| crystal | space group | theory | result |
|---|---|---|---|
| Na1 O6 Rh1 Si2 | C2/c | r2SCAN meta-GGA | Si–O nearest-neighbor distance 1.59 Å; Rh–O nearest-neighbor distance 2.02 Å; Na–O nearest-neighbor distance 2.32 Å |
| MgMnV4O12 | C2 | r2SCAN+U | V–O nearest-neighbor distance 1.64 Å; Mg–O nearest-neighbor distance 2.06 Å; Mn–O nearest-neighbor distance 2.08 Å |
| Ti2SbN | P63/mmc | r2SCAN meta-GGA | Ti–N nearest-neighbor distance 2.13 Å; Ti–Sb nearest-neighbor distance 2.86 Å |
| La6Mg5Al | Cmmm | r2SCAN meta-GGA | La–Al nearest-neighbor distance 3.32 Å; La–Mg nearest-neighbor distance 3.38 Å |
| Gd3Mg3HgIn2 | P-62m | r2SCAN meta-GGA | Mg–Hg nearest-neighbor distance 2.94 Å; Mg–In nearest-neighbor distance 2.94 Å; Gd–Hg nearest-neighbor distance 3.16 Å |
| Ag3 Ga4 Pd1 Sr2 | P4̄m2 | r2SCAN meta-GGA | Ag–Ga nearest-neighbor distance 2.57 Å; Pd–Ga nearest-neighbor distance 2.57 Å; Sr–Ag nearest-neighbor distance 3.37 Å |
| Ba2CaSb2 | P21/c | r2SCAN+rVV10 | Ca–Sb nearest-neighbor distance 3.04 Å; Ba–Sb nearest-neighbor distance 3.48 Å |
| Ag1 Au4 Ga2 | C2/m | r2SCAN meta-GGA | Au–Ga nearest-neighbor distance 2.57 Å; Ag–Au nearest-neighbor distance 2.87 Å |
| F6 Li2 Rh1 Tl1 | C2/c | r2SCAN meta-GGA | Li–F nearest-neighbor distance 1.83 Å; Rh–F nearest-neighbor distance 1.97 Å; Tl–F nearest-neighbor distance 2.63 Å |
| vanadium dioxyfluoride | Pbcm | r2SCAN+rVV10 | V–O nearest-neighbor distance 1.57 Å; V–F nearest-neighbor distance 1.74 Å |
| Br3 Ce4 Cl1 O4 | Amm2 | r2SCAN+rVV10 | Ce–O nearest-neighbor distance 2.35 Å; Ce–Cl nearest-neighbor distance 3.15 Å; Ce–Br nearest-neighbor distance 3.22 Å |
| B2 Fe5 Mn1 Mo2 | P4/mbm | r2SCAN meta-GGA | Fe–B nearest-neighbor distance 2.09 Å; Mo–B nearest-neighbor distance 2.42 Å; Mn–Fe nearest-neighbor distance 2.44 Å |
| Ga1 Nb1 Pt2 | P6₃/mmc | r2SCAN meta-GGA | Pt–Ga nearest-neighbor distance 2.56 Å; Pt–Nb nearest-neighbor distance 2.80 Å |
| AgSn2Se3S | R-3m | r2SCAN+rVV10 | Ag–S nearest-neighbor distance 2.42 Å; Ag–Se nearest-neighbor distance 2.61 Å; Sn–S nearest-neighbor distance 2.66 Å; Sn–Se nearest-neighbor distance 2.76 Å |
| Sb1 Se2 Y3 | Immm | r2SCAN+rVV10 | Y–Se nearest-neighbor distance 2.90 Å; Y–Sb nearest-neighbor distance 2.96 Å |
| Au1 Ba1 La1 Se2 Te1 | Cmcm | r2SCAN+rVV10 | Au–Se nearest-neighbor distance 2.64 Å; Au–Te nearest-neighbor distance 2.79 Å; La–Se nearest-neighbor distance 3.04 Å; Ba–Se nearest-neighbor distance 3.34 Å |
| Au4 Ca1 Sr2 Zn3 | P4̄m2 | r2SCAN meta-GGA | Au–Zn nearest-neighbor distance 2.57 Å; Ca–Au nearest-neighbor distance 2.90 Å; Sr–Zn nearest-neighbor distance 3.40 Å |
| In1 Sc1 Sn2 | P4/mmm | r2SCAN meta-GGA | In–Sn nearest-neighbor distance 3.20 Å; Sc–Sn nearest-neighbor distance 3.20 Å |
| Mn1 Ta2 | I4/mmm | r2SCAN meta-GGA | Ta–Mn nearest-neighbor distance 2.65 Å |
| Al9 Y3 Zn2 | Immm | r2SCAN meta-GGA | Zn–Al nearest-neighbor distance 2.56 Å; NN Al–Al separation 2.58 Å; Y–Zn nearest-neighbor distance 3.10 Å; Y–Al nearest-neighbor distance 3.12 Å |
| Cl2 Lu2 O7 Ta2 | C2/m | r2SCAN meta-GGA | Ta–O nearest-neighbor distance 1.90 Å; Lu–O nearest-neighbor distance 2.21 Å; Lu–Cl nearest-neighbor distance 2.77 Å |
| Nb2 Sc1 | I4/mmm | r2SCAN meta-GGA | NN Nb–Nb separation 2.73 Å; Sc–Nb nearest-neighbor distance 3.10 Å |
| Cu2 Ni1 Sc1 | I4/mmm | r2SCAN meta-GGA | NN Cu–Cu separation 2.57 Å; Sc–Ni nearest-neighbor distance 2.57 Å |
| Ba2RhNpS6 | C2/m | r2SCAN meta-GGA | Rh–S nearest-neighbor distance 2.37 Å; Np–S nearest-neighbor distance 2.56 Å; Ba–S nearest-neighbor distance 3.17 Å |
| La2 Se3 Sr1 | P3̄m1 | r2SCAN+rVV10 | La–Se nearest-neighbor distance 3.00 Å; Sr–Se nearest-neighbor distance 3.09 Å |
| Ba1 F8 Fe2 | C2 | r2SCAN+U | Fe–F nearest-neighbor distance 1.88 Å; Ba–F nearest-neighbor distance 2.67 Å |
| Bi1 Ca2 O6 Sb1 | P2₁/m | r2SCAN meta-GGA | Sb–O nearest-neighbor distance 1.97 Å; Bi–O nearest-neighbor distance 2.22 Å; Ca–O nearest-neighbor distance 2.23 Å |
| Bi1 P1 Pd6 Sr2 | Pmmn | r2SCAN meta-GGA | Pd–P nearest-neighbor distance 2.32 Å; Pd–Bi nearest-neighbor distance 2.68 Å; Sr–Pd nearest-neighbor distance 3.12 Å |
| Al1 Ca2 Ge4 Ni3 | P4̄m2 | r2SCAN meta-GGA | Ni–Ge nearest-neighbor distance 2.36 Å; Al–Ge nearest-neighbor distance 2.52 Å; Ca–Ge nearest-neighbor distance 3.08 Å |
| Ag6 Au5 Mg1 | C2/m | r2SCAN meta-GGA | NN Au–Au separation 2.82 Å; Mg–Au nearest-neighbor distance 2.84 Å; NN Ag–Ag separation 2.88 Å; Ag–Au nearest-neighbor distance 2.90 Å |
| Al3 Mg2 Ni2 | C2/m | r2SCAN meta-GGA | Ni–Al nearest-neighbor distance 2.38 Å; Mg–Ni nearest-neighbor distance 2.58 Å |
| C₈H₅F₃O₂ | P2₁/c | r2SCAN+rVV10 | H–O nearest-neighbor distance 1.01 Å; C–H nearest-neighbor distance 1.08 Å; C–O nearest-neighbor distance 1.23 Å; C–F nearest-neighbor distance 1.35 Å; NN C–C separation 1.39 Å |